Simulation summary

Sr2Rh2Al3 (C2/m) by r2SCAN -> mean Bader basin volume (Sr) 20.3 Å³, mean Bader basin volume (Rh) 34.0 Å³, mean Bader basin volume (Al) 14.7 Å³
huntite-type HoAl3(BO3)4 by r2SCAN -> mean Bader basin volume (Ho) 13.0 Å³, mean Bader basin volume (Al) 3.2 Å³, mean Bader basin volume (B) 1.4 Å³, mean Bader basin volume (O) 12.6 Å³
Mn(CO3)2 (P21/c) by r²SCAN+U -> mean Bader basin volume (Mn) 6.7 Å³, mean Bader basin volume (C) 2.9 Å³, mean Bader basin volume (O) 13.0 Å³
Sc3Ni4Ge2Si2 (Immm) by r2SCAN -> mean Bader basin volume (Sc) 10.5 Å³, mean Bader basin volume (Ni) 13.8 Å³, mean Bader basin volume (Ge) 21.4 Å³, mean Bader basin volume (Si) 14.7 Å³
LaTi2Rh2 (I4/mmm) by r2SCAN -> mean Bader basin volume (La) 22.7 Å³, mean Bader basin volume (Ti) 11.6 Å³, mean Bader basin volume (Rh) 26.9 Å³
γ-Sr2GeSe4 by r²SCAN+rVV10 -> mean Bader basin volume (Sr) 20.0 Å³, mean Bader basin volume (Ge) 15.1 Å³, mean Bader basin volume (Se) 36.4 Å³
Rb2Mg3S4 (Ibam) by r²SCAN+rVV10 -> mean Bader basin volume (Rb) 28.2 Å³, mean Bader basin volume (Mg) 6.2 Å³, mean Bader basin volume (S) 39.4 Å³
MgAg8Sn2 (C2/m) by r2SCAN -> mean Bader basin volume (Mg) 6.3 Å³, mean Bader basin volume (Ag) 19.5 Å³, mean Bader basin volume (Sn) 21.2 Å³
K2TlCeSe4 (P2/m) by r²SCAN+rVV10 -> mean Bader basin volume (K) 21.6 Å³, mean Bader basin volume (Tl) 23.4 Å³, mean Bader basin volume (Ce) 20.6 Å³, mean Bader basin volume (Se) 37.9 Å³
Er4Ir7Ge6 (Im-3m) by r2SCAN -> mean Bader basin volume (Er) 13.7 Å³, mean Bader basin volume (Ir) 19.8 Å³, mean Bader basin volume (Ge) 15.5 Å³
NaNi3O6 (C2/m) by r²SCAN+U -> mean Bader basin volume (Na) 9.3 Å³, mean Bader basin volume (Ni) 6.9 Å³, mean Bader basin volume (O) 13.4 Å³
Ba3Sc2ZrO9 (P-3m1) by r2SCAN -> mean Bader basin volume (Ba) 22.7 Å³, mean Bader basin volume (Sc) 8.1 Å³, mean Bader basin volume (Zr) 9.8 Å³, mean Bader basin volume (O) 14.1 Å³